Simulation summary

r²SCAN+rVV10 run on La7MnCl12 [R-3] finished: largest sphere-integrated spin magnetisation = 0.55 μ_B
r²SCAN+rVV10 run on Tl3BiPu2S6 [C2/m] finished: largest sphere-integrated spin magnetisation = 4.72 μ_B
DFT (r2SCAN) run on Gd2Zn6Ge3 [P-62m] finished: largest sphere-integrated spin magnetisation = 7.11 μ_B, energy change from the most favourable altermagnetic order to the most favourable competing order = -3.3 meV per magnetic atom
DFT (r2SCAN) run on BaFeN3 [Cmcm] finished: largest sphere-integrated spin magnetisation = 2.45 μ_B
DFT (r2SCAN) run on SrCu2(BO3)2 [I-42m] finished: largest sphere-integrated spin magnetisation = 0.65 μ_B, avg. spin splitting (VBM − 1 eV to VBM) = 0.006 eV, average spin splitting in the lowest 1 eV of unoccupied states = 0.001 eV
DFT (r2SCAN) run on Ti2Sb [I4/mmm] finished: largest sphere-integrated spin magnetisation = 0.34 μ_B
DFT (r2SCAN) run on KOs2O6 [P-1] finished: largest sphere-integrated spin magnetisation = 0.40 μ_B
DFT (r2SCAN) run on MnGa2S4 [C2/c] finished: largest sphere-integrated spin magnetisation = 4.36 μ_B
DFT (r2SCAN) run on FeIr2Cu [C2/m] finished: largest sphere-integrated spin magnetisation = 3.23 μ_B
DFT (r2SCAN) run on Sc3CoBi [P21/m] finished: largest sphere-integrated spin magnetisation = 0.31 μ_B
DFT (r2SCAN) run on MnAu6Zn8 [R-3] finished: largest sphere-integrated spin magnetisation = 4.22 μ_B
DFT (r2SCAN) run on Ba8Al [I4/mmm] finished: largest sphere-integrated spin magnetisation = 0.12 μ_B, avg. spin splitting (VBM − 1 eV to VBM) = 0.044 eV, average spin splitting in the lowest 1 eV of unoccupied states = 0.043 eV, energy change from the most favourable altermagnetic order to the most favourable competing order = -15 meV per magnetic atom